DFT results

ZrTaIr6 (P4/mmm), neutral Ir vacancy (site 1 of 2), 32-atom cell, from the pure elements; PET-OMAD-S (machine-learned potential); energy of formation: 2.79 eV
HfTi4S4Se6 (P3m1); rVV10; bulk modulus B_0: 38 GPa
WIrCo2 (Cmcm), (110) facet, 9.1 Å thick film; PBEsol+DMFT; largest paramagnetic-state d-shell local moment at long times: 0.636 μ_B; largest equal-time local magnetic moment of any d shell: 1.560 μ_B; mass enhancement factor: 1.716
NiCuAl2 (Fm-3m); PET-OMat-S (machine-learned potential); E_f: -0.44 eV atom⁻¹
CdI2-type CaI2 (P-3m1), sheet, 2 layers; r²SCAN+D3(BJ)-ATM; electron affinity χ: 2.73 eV
Ta2WAl (P4/mmm); HSEsol; bulk modulus B_0: 220 GPa
Ni2HfGe2 (I4/mmm); HISS; D(E) averaged from about 0.2 eV below to about 0.2 eV above E_F: 0.314 states/eV per atom
uraninite (UO2), Cl_O, 1 in every 16 substituted; PBEsol+U; total spin magnetic moment of the cell: 17 μ_B; largest on-site spin moment: 1.820 μ_B